First-principles data

K [Im-3m] by LAK -> elastic constant C33 4.3 GPa
rhombohedral germanium monotelluride by GGA-PBEsol -> elastic constant C33 54.5 GPa, elastic constant C44 40.9 GPa, elastic constant C66 44.1 GPa
cubic Rb (elemental rubidium) [Im-3m] by vdW-DF-cx -> elastic constant C33 3.0 GPa, elastic constant C44 2.1 GPa, elastic constant C66 2.1 GPa [lab value: C44 = 1.71 GPa (cubic, single crystal, 170 K)]